PBEsol run on Nb2V9 in C2/m, monoclinic finished: electronic density of states near the Fermi level (within about 0.4 eV) = 1.564 states/eV per atom
MACE-MPA-0 (machine-learned potential) run on Ca2TaPbO6 in R3 (remark: without LO-TO splitting) finished: highest optical phonon frequency at Γ = 706 cm^-1
rSCAN run on Sr2RuAlO6 in Fm-3m (remark: not the ground state) finished: largest single-site spin moment (m_max) = 1.975 Bohr magnetons
r2SCAN run on L12 TiAl3 in Pm-3m, -0.75% biaxial strain in the (001) plane finished: electronic density of states near the Fermi level (within about 0.2 eV) = 0.546 states/eV per atom, average Fermi velocity = 5.424 10⁵ m/s, E_strain = 1.383 meV/atom, average in-plane normal stress (+ tensile, − compressive) = -1.886 GPa
PBEsol run on BiSbSeTe2 in C2, at 2 GPa (remark: doubtful: the k-mesh, or the interpolation on it, may be too coarse) finished: maximum distance from Te to its first-shell neighbors = 3.063 angstrom, volume strain εV = -7.944 %
HSE06 run on Zr3Cd2O8 in C2/m, monoclinic, under biaxial strain of +1.5% in the (010) plane, other dimensions fixed finished: computed Eg^dir = 4.758 eV, E_strain = 4.879 meV/atom, average in-plane normal stress (+ tensile, − compressive) = 3.900 GPa
PET-MAD-S 1.6 (machine-learned potential) run on Y2Ga2Ti2N in I4/mmm finished: c44 = 13.68 GPa, Poisson's ratio (Voigt–Reuss–Hill average) = 0.390, longitudinal wave velocity of the polycrystalline aggregate = 4.112 km s⁻¹, transverse elastic wave velocity in the polycrystal = 1.749 km s⁻¹, Debye temperature ΘD from the average sound velocity = 208.3 K
TM run on SnZrHf2Te6S2 in P2/m, monoclinic (remark: doubtful: it includes the strain energy of another functional's geometry) finished: heat of formation = -0.87 eV per atom
revM06 run on RhThAs in F-43m, cubic finished: mean atomic volume = 22.7 Å³ per atom
MACE-MPA-0 (machine-learned potential) run on ReMoPBi3 in Cm, monoclinic finished: incompressibility = 60 GPa
HSE06+D3(BJ) run on C6H6N2O2Te in P-1, triclinic, P = 1.5 GPa finished: effective mass of electrons = 2.30 m_0
r2SCAN run on α-NbO2 in I41/a finished: incompressibility = 238 GPa; vs observed: bulk modulus 234.19 GPa (tetragonal, 296 K, isothermal, Hill average from single-crystal constants, ultrasonic pulse)